Within r2SCAN+rVV10, K2NiF4-type Rb2MgF4 is found to have a volume of 15.8 Å³/atom.
Within HSE06, Mg2GaPN4 (Pmn2_1, No. 31) is found to have a volume of 10.9 Å³/atom.